Computed values

Within r²SCAN molecular dynamics, the recoil ejection of OSiF3 from the surface of α-cristobalite SiO2(101) with 4.9 F per nm², then modified (O replaced by 2 F: 3.7 per nm²) (recoil: 13.1 eV to whole OSiF3, direction: outward normal, surface attachment: 1 O-Si bond, depth of group's O below highest atom: 2.54 Å, cell: 1.63 nm², temperature: 0 K, one trajectory) is found to have a magnetic moment summed over the atomic spheres of the OSiF3 at 134.38 fs of 0.52 μB.